Task: estimate the PBE+D3(BJ) result for a neutral Ge vacancy (next to 3 Ge and 1 Si) in SnGeSi in P3m1, no. 156 (36-atom supercell, elemental reference states) (remark: doubtful: it includes the strain energy of another functional's geometry).
Answer: formation energy 2.4 eV

Q: What does GGA-PBEsol give for the (100) facet of Ti₂W₃ in C2/m, no. 12 (19.3 Å slab)?
A: The N(E) within ~0.2 eV of EF is 1.109 states/eV per atom.